Calculated properties

## Pd_6 cluster on the clean RuAl(110) surface, unreacted with the surface
PBEsol results
remark: the same calculation in r2SCAN+rVV10 missed its lab check
energy of the non-flat (heaped or upright) geometry referenced to the flat-lying geometry: 1.34 eV

## Sn_4 on fully CH3-terminated Si(111) (one CH3 on each top Si atom), unreacted with the surface
HSE06+D3(BJ)//r2SCAN+rVV10 results
remark: the same calculation in r2SCAN+rVV10 missed its lab check
energy of the non-flat (heaped or upright) geometry referenced to the flat-lying geometry: 0.29 eV

## Mo_2 cluster on 1L-MoTe2, unreacted with the surface
PBEsol results
remark: the same calculation in r2SCAN+rVV10 missed its lab check; the cluster lies on the sheet's other side; rests on an intact structure that is metastable against reacting with the surface
energy of the non-flat (heaped or upright) geometry referenced to the flat-lying geometry: -0.06 eV